DFT results

Ag14GaGe (space group Amm2) by r²SCAN+SOC => density of states N(E) averaged over approximately E_F ± 0.4 eV 0.276 states/eV per atom
TaVAl6 (space group P4/mmm), Zr substituting for Ta, 1 in 4 by HSE06 => density of states N(E) averaged over approximately E_F ± 0.4 eV 0.161 states/eV per atom
Co1 Fe1 Mn6 (space group No. 123) by PBEsol (remark: doubtful) => density of states N(E) averaged over approximately E_F ± 0.4 eV 1.203 states/eV per atom, spin polarization P close to the Fermi level 9.10 %, max. atomic spin moment m_s 1.633 μ_B
ScNbB3 (space group Cmcm) by HISS => density of states N(E) averaged over approximately E_F ± 0.4 eV 0.225 states/eV per atom
Hf1 S1 Te1, Br substitutional on S (Br_S) in a sheet, Br doping level: 8.33% by r²SCAN => density of states N(E) averaged over approximately E_F ± 0.4 eV 0.247 states/eV per atom
Rh7In (space group Fm-3m), neutral In vacancy, 32-atom cell by TASK => density of states N(E) averaged over approximately E_F ± 0.4 eV 1.074 states/eV per atom
Cr1 In1 Pt6 (space group No. 123), Cu substitutional on Cr (Cu_Cr), on 1 of 4 sublattice sites by HSE06 => density of states N(E) averaged over approximately E_F ± 0.4 eV 0.585 states/eV per atom, spin polarization P close to the Fermi level 7.91 %, max. atomic spin moment m_s 3.382 μ_B
Cu2 Ge1 S1 Se1 Te1 (space group No. 1) by rMS-RPBEl => density of states N(E) averaged over approximately E_F ± 0.4 eV 0.275 states/eV per atom